HSE06 hybrid DFT predicts that the (001) facet of chalcopyrite magnesium germanium diarsenide (a half layer of As termination above MgGe, from the bulk band edges) has an electron affinity of 4.0 eV. r2SCAN+rVV10 predicts that the (0001) facet of bismuth monotelluride [P-3m1] (Te termination above Bi, Te, Bi, Te and Bi) has a work of cleavage of 19.1 meV/Å^2 and an average surface stress (f_xx + f_yy)/2 (positive in tension) of 0.2 N/m. r2SCAN meta-GGA gives the oxygen-silicon pair (O(As)–Si(As)) in zinc-blende gallium monoarsenide a pair binding energy (positive means attraction) for O(As)^1+ + Si(As)^1- ⇌ (O(As)–Si(As))^0 of 0.39 eV. r2SCAN meta-GGA predicts that a random mixed crystal of Ti2AlC0.5N0.5 [P63/mmc] has an alloy mixing energy E_mix of -11.4 meV atom⁻¹, an interaction parameter Ω of -0.182 eV per shared site, a density of 4.19 g/cc and a volume in excess of the Vegard's law prediction of -0.1 %. r2SCAN+rVV10 with HSE06 band edges predicts that Br on S's site in SrS3 [Aea2] (site 8b at 0.14 0.17 0.64) (remark: further charges may be stable) has an emission FWHM at 300 K for electron capture in charge state 0 of 0.40 eV. r2SCAN+rVV10 predicts that a random mixed crystal of InP0.967N0.033 [P63mc] has a mean atomic volume of 25 Å3/atom. r2SCAN meta-GGA predicts that the (110) facet of Heusler VFe2Si (VFe2Si termination above VFe2Si) has an E_surf of 2.4 J/m^2. r2SCAN with HSE06 band edges gives vanadium on the platinum site in Pt2BaS3 [P41212] (remark: further charges may be stable) a number of singly occupied orbitals in the +2 charge state of 1, a number of singly occupied orbitals in the +1 charge state of 2, a number of singly occupied orbitals in the 0 charge state of 3 and a number of singly occupied orbitals in the -1 charge state of 4.